Calculated properties

face-centered cubic Pd(111)/polar orthorhombic ZrO2(110) interface | r2SCAN+rVV10 | minimum interfacial distance: 2.06 angstrom | interfacial dipole energy: 1.10 eV